First-principles data

ordered Mg₀.₂₅Zn₀.₇₅S (P4̄3m), V_Mg; r2SCAN with HSE06 band edges (remark: further charges may be stable); unpaired electron count at charge +3: 1; unpaired electron count at charge +2: 0.00; unpaired electron count at charge 0: 0.00; unpaired electron count at charge -1: 1; unpaired electron count at charge -2: 0.00
Heusler MgNi₂In, V_Ni×, nickel-rich environment; DFT (r2SCAN); formation energy before geometry optimization: 0.16 eV; total magnetic moment change ΔM: 0.0 Bohr magnetons